First-principles data

Q: What does r²SCAN+U+rVV10 give for Fe3O2Br5 (space group Imm2)?
A: The magnetic moment is 0.00 μB per atom.

Q: What does r²SCAN give for Gd2Pt12B5 (space group Cm)?
A: The calculated band gap is 0.00 eV.